Within r²SCAN with spin–orbit coupling, holes in Ga2SnO4 (space group Ama2, orthorhombic) is found to have a peak thermoelectric power factor per relaxation time at 300 K of 18 ×10¹⁰ W/(m K² s), a peak thermoelectric power factor per relaxation time at 600 K of 24 ×10¹⁰ W/(m K² s) and a peak thermoelectric power factor per relaxation time at 900 K of 26 ×10¹⁰ W/(m K² s). Holes in SrMgH4 (space group Cmc21, orthorhombic) was studied in HSE06 with spin–orbit coupling, where its maximum power factor divided by relaxation time at 300 K with a Seebeck coefficient magnitude of at least 100 μV/K equals 3.7 ×10¹⁰ W/(m K² s). Free carriers (electrons) in Hf3Ir5B2 (space group P4/mbm, tetragonal) was studied in r²SCAN with spin–orbit coupling (remark: The undoped crystal's own electrons and holes change the coefficient by 10 μV/K or more up to 10²¹ per cm³ at 300 K, up to 10²¹ at 600 K and up to 10²¹ at 900 K, and the second set's often at heavier doping and lower temperature too. Those values hang on the overlap, and on giving electrons and holes the same relaxation time. r2SCAN can close a real gap. HSE06 gives these bands no gap), where its peak thermoelectric power factor per relaxation time at 300 K equals 0.026 ×10¹⁰ W/(m K² s), its peak thermoelectric power factor per relaxation time at 600 K equals 0.12 ×10¹⁰ W/(m K² s) and its peak thermoelectric power factor per relaxation time at 900 K equals 0.60 ×10¹⁰ W/(m K² s). Within r²SCAN with spin–orbit coupling, holes in C10H14CdN4O4 (space group P-1, triclinic) is found to have a peak thermoelectric power factor per relaxation time at 300 K of 8.1 ×10¹⁰ W/(m K² s), a peak thermoelectric power factor per relaxation time at 600 K of 8.6 ×10¹⁰ W/(m K² s) and a peak thermoelectric power factor per relaxation time at 900 K of 8.3 ×10¹⁰ W/(m K² s). Holes in NaTa3N5 (space group Cmcm) was studied in r²SCAN with spin–orbit coupling (remark: The undoped crystal's own electrons and holes change the coefficient by 10 μV/K or more up to 10²¹ per cm³ at 300 K, up to 10²¹ at 600 K and up to 10²¹ at 900 K, and the second set's often at heavier doping and lower temperature too. Those values hang on the overlap, and on giving electrons and holes the same relaxation time. r2SCAN can close a real gap. HSE06 gives these bands no gap), where its peak thermoelectric power factor per relaxation time at 300 K equals 0.41 ×10¹⁰ W/(m K² s), its peak thermoelectric power factor per relaxation time at 600 K equals 0.96 ×10¹⁰ W/(m K² s) and its peak thermoelectric power factor per relaxation time at 900 K equals 0.85 ×10¹⁰ W/(m K² s). Within HSE06 with spin–orbit coupling, holes in defect chalcopyrite CdGa2Se4 is found to have a peak thermoelectric power factor per relaxation time at 300 K of 10 ×10¹⁰ W/(m K² s), a peak thermoelectric power factor per relaxation time at 600 K of 30 ×10¹⁰ W/(m K² s) and a peak thermoelectric power factor per relaxation time at 900 K of 47 ×10¹⁰ W/(m K² s). Holes in double perovskite Sr2CaTeO6 was studied in HSE06 with spin–orbit coupling (remark: The holes are so heavy that they may hop rather than move in bands, which the calculation assumes), where its peak thermoelectric power factor per relaxation time at 300 K equals 13 ×10¹⁰ W/(m K² s), its peak thermoelectric power factor per relaxation time at 600 K equals 15 ×10¹⁰ W/(m K² s) and its peak thermoelectric power factor per relaxation time at 900 K equals 17 ×10¹⁰ W/(m K² s). Free carriers (electrons) in TlBr2 (space group Pnna, orthorhombic) was studied in HSE06 with spin–orbit coupling, where its maximum power factor divided by relaxation time at 300 K with a Seebeck coefficient magnitude of at least 100 μV/K equals 3.2 ×10¹⁰ W/(m K² s). Within r²SCAN with spin–orbit coupling, free carriers (electrons) in AgAlSnSe4 (space group I-4, tetragonal) is found to have a peak thermoelectric power factor per relaxation time at 300 K of 5.4 ×10¹⁰ W/(m K² s), a peak thermoelectric power factor per relaxation time at 600 K of 15 ×10¹⁰ W/(m K² s) and a peak thermoelectric power factor per relaxation time at 900 K of 22 ×10¹⁰ W/(m K² s). Free carriers (electrons) in InAl2As3 (space group Cc, monoclinic) was studied in HSE06 with spin–orbit coupling, where its maximum power factor divided by relaxation time at 300 K with a Seebeck coefficient magnitude of at least 100 μV/K equals 9.8 ×10¹⁰ W/(m K² s) and its maximum power factor divided by relaxation time at 600 K with a Seebeck coefficient magnitude of at least 100 μV/K equals 33 ×10¹⁰ W/(m K² s). Holes in Rb3Ta(O2)4 (space group I-42m, tetragonal) was studied in r²SCAN with spin–orbit coupling (remark: The holes are so heavy that they may hop rather than move in bands, which the calculation assumes), where its peak thermoelectric power factor per relaxation time at 300 K equals 8.9 ×10¹⁰ W/(m K² s), its peak thermoelectric power factor per relaxation time at 600 K equals 8.5 ×10¹⁰ W/(m K² s) and its peak thermoelectric power factor per relaxation time at 900 K equals 7.2 ×10¹⁰ W/(m K² s). Free carriers (electrons) in CaZrN2 (space group R-3m, rhombohedral) was studied in r²SCAN with spin–orbit coupling (remark: The undoped crystal's own electrons and holes change the coefficient by 10 μV/K or more up to 10¹⁸ per cm³ at 900 K, and the second set's often at heavier doping and lower temperature too. Those values hang on the gap, and on giving electrons and holes the same relaxation time. r2SCAN usually makes a gap too narrow. HSE06 gives these bands a gap of 1.38 eV), where its peak thermoelectric power factor per relaxation time at 300 K equals 10 ×10¹⁰ W/(m K² s), its peak thermoelectric power factor per relaxation time at 600 K equals 28 ×10¹⁰ W/(m K² s) and its peak thermoelectric power factor per relaxation time at 900 K equals 50 ×10¹⁰ W/(m K² s). Within HSE06 with spin–orbit coupling, free carriers (electrons) in half-Heusler MgCuSb (space group F-43m, cubic) is found to have a peak thermoelectric power factor per relaxation time at 300 K of 1.2 ×10¹⁰ W/(m K² s), a peak thermoelectric power factor per relaxation time at 600 K of 4.8 ×10¹⁰ W/(m K² s) and a peak thermoelectric power factor per relaxation time at 900 K of 10 ×10¹⁰ W/(m K² s). Within r²SCAN with spin–orbit coupling, free carriers (electrons) in Pb2O(OH)I (space group C2/m, monoclinic) is found to have a peak thermoelectric power factor per relaxation time at 300 K of 7.0 ×10¹⁰ W/(m K² s), a peak thermoelectric power factor per relaxation time at 600 K of 19 ×10¹⁰ W/(m K² s) and a peak thermoelectric power factor per relaxation time at 900 K of 28 ×10¹⁰ W/(m K² s). Within r²SCAN with spin–orbit coupling, electrons in InAl3Sb4 (space group P-43m) (remark: The undoped crystal's own electrons and holes change the coefficient by 10 μV/K or more up to 10¹⁸ per cm³ at 900 K, and the second set's often at heavier doping and lower temperature too. Those values hang on the gap, and on giving electrons and holes the same relaxation time. r2SCAN usually makes a gap too narrow. HSE06 gives these bands a gap of 1.27 eV) is found to have a maximum power factor divided by relaxation time at 300 K with a Seebeck coefficient magnitude of at least 100 μV/K of 3.2 ×10¹⁰ W/(m K² s). Within HSE06 with spin–orbit coupling, free carriers (electrons) in Al2SnS4 (space group Cccm, orthorhombic) is found to have a peak thermoelectric power factor per relaxation time at 300 K of 5.1 ×10¹⁰ W/(m K² s), a peak thermoelectric power factor per relaxation time at 600 K of 16 ×10¹⁰ W/(m K² s) and a peak thermoelectric power factor per relaxation time at 900 K of 28 ×10¹⁰ W/(m K² s). Free carriers (electrons) in AuInS (space group P21/c, monoclinic) was studied in r²SCAN with spin–orbit coupling (remark: The undoped crystal's own electrons and holes change the coefficient by 10 μV/K or more up to 10¹⁸ per cm³ at 900 K, and the second set's often at heavier doping and lower temperature too. Those values hang on the gap, and on giving electrons and holes the same relaxation time. r2SCAN usually makes a gap too narrow. HSE06 gives these bands a gap of 1.37 eV), where its peak thermoelectric power factor per relaxation time at 300 K equals 16 ×10¹⁰ W/(m K² s), its peak thermoelectric power factor per relaxation time at 600 K equals 39 ×10¹⁰ W/(m K² s) and its peak thermoelectric power factor per relaxation time at 900 K equals 68 ×10¹⁰ W/(m K² s). Holes in Bi2GeS4 (space group R-3m, rhombohedral) was studied in r²SCAN with spin–orbit coupling (remark: The undoped crystal's own electrons and holes change the coefficient by 10 μV/K or more up to 10¹⁸ per cm³ at 600 K and up to 10¹⁹ at 900 K, and the second set's often at heavier doping and lower temperature too. Those values hang on the gap, and on giving electrons and holes the same relaxation time. r2SCAN usually makes a gap too narrow. HSE06 gives these bands a gap of 0.73 eV), where its maximum power factor divided by relaxation time at 300 K with a Seebeck coefficient magnitude of at least 100 μV/K equals 34 ×10¹⁰ W/(m K² s). Within r²SCAN with spin–orbit coupling, free carriers (electrons) in SiP2Se6 (space group R3, rhombohedral) is found to have a peak thermoelectric power factor per relaxation time at 300 K of 14 ×10¹⁰ W/(m K² s), a peak thermoelectric power factor per relaxation time at 600 K of 23 ×10¹⁰ W/(m K² s) and a peak thermoelectric power factor per relaxation time at 900 K of 27 ×10¹⁰ W/(m K² s). Holes in ZnSiP (space group C2/m, monoclinic) was studied in HSE06 with spin–orbit coupling, where its maximum power factor divided by relaxation time at 600 K with a Seebeck coefficient magnitude of at least 100 μV/K equals 11 ×10¹⁰ W/(m K² s) and its maximum power factor divided by relaxation time at 900 K with a Seebeck coefficient magnitude of at least 100 μV/K equals 26 ×10¹⁰ W/(m K² s). Holes in GaTaO4 (space group Cmmm, orthorhombic) was studied in r²SCAN with spin–orbit coupling, where its peak thermoelectric power factor per relaxation time at 300 K equals 5.4 ×10¹⁰ W/(m K² s), its peak thermoelectric power factor per relaxation time at 600 K equals 16 ×10¹⁰ W/(m K² s) and its peak thermoelectric power factor per relaxation time at 900 K equals 33 ×10¹⁰ W/(m K² s). Within HSE06 with spin–orbit coupling, holes in keatite (SiO2) (space group P43212, tetragonal) (remark: The holes are so heavy that they may hop rather than move in bands, which the calculation assumes) is found to have a peak thermoelectric power factor per relaxation time at 300 K of 9.7 ×10¹⁰ W/(m K² s), a peak thermoelectric power factor per relaxation time at 600 K of 9.6 ×10¹⁰ W/(m K² s) and a peak thermoelectric power factor per relaxation time at 900 K of 10 ×10¹⁰ W/(m K² s). Holes in marcasite-type OsTe2 was studied in HSE06 with spin–orbit coupling, where its peak thermoelectric power factor per relaxation time at 300 K equals 8.6 ×10¹⁰ W/(m K² s), its peak thermoelectric power factor per relaxation time at 600 K equals 27 ×10¹⁰ W/(m K² s) and its peak thermoelectric power factor per relaxation time at 900 K equals 47 ×10¹⁰ W/(m K² s). Within r²SCAN with spin–orbit coupling, free carriers (electrons) in SrLa4ON4 (space group I4/m, tetragonal) (remark: The undoped crystal's own electrons and holes change the coefficient by 10 μV/K or more up to 10¹⁸ per cm³ at 600 K and up to 10¹⁹ at 900 K, and the second set's often at heavier doping and lower temperature too. Those values hang on the gap, and on giving electrons and holes the same relaxation time. r2SCAN usually makes a gap too narrow. HSE06 gives these bands a gap of 1.31 eV) is found to have a peak thermoelectric power factor per relaxation time at 300 K of 11 ×10¹⁰ W/(m K² s), a peak thermoelectric power factor per relaxation time at 600 K of 31 ×10¹⁰ W/(m K² s) and a peak thermoelectric power factor per relaxation time at 900 K of 51 ×10¹⁰ W/(m K² s).